Simulation summary

tetragonal SrAgSi3 in I4mm
functional: DFT-r2SCAN
heat of formation: -0.18 eV per atom

tetragonal AgBS2O8 in P4/ncc
functional: DFT-r2SCAN
heat of formation: -1.45 eV per atom